Formula & Space group & System & Method & Remark & Result \\
\hline
4H-SiC & P63mc & S on C's site next to Ti on Si's site, in its lowest form at each charge & r2SCAN & not checked against measurements & relaxation volume of the defect with charge 0 15.5 Å^3; slope of the defect formation energy versus biaxial strain in the (001) plane (tensile positive) for charge state 0 -492 meV/%; strain derivative of the defect formation energy under uniaxial tension along [100], charge state 0 -197 meV/% \\
Mo$_3$Al & Pm-3n, #223 & bound Ar–vacancy pair, with the vacancy on the Mo site,, Ar next to 6 Mo and 4 Al & r2SCAN & rough, from a coarse k-mesh & relaxation volume 7.3 Å^3 \\
hexagonal GaN & - & Fe interstitial (Fe$_\text{i}$), in the lowest form on its migration path & PBEsol & a rival form or path lies close; not checked against measurements & V$_{rel}$ (q = +1, E$_F$ = VBM) 14.9 Å^3; ΔV$_{rel}$ (q = +1, E$_F$ = E$_C$) 20.5 Å^3 \\
HfO$_2$ & Pca2$_1$, #29 & C–Sc defect pair (C$_\text{O}$–Sc$_\text{Hf}$), in its lowest form at each charge & HSE06 & not checked against measurements & V$_{rel}$ (q = -1, E$_F$ = VBM) 6.9 Å^3; ΔV$_{rel}$ (q = -1, E$_F$ = E$_C$) 5.5 Å^3; formation energy shift per percent of tensile biaxial (001) strain, q = -1, at E$_F$ = E$_V$ -73 meV/%; linear coefficient of E$_f$(ε) for uniaxial stress in the [100] direction, ε > 0 in tension, charge state -1, ε$_F$ at the VBM 76 meV/% \\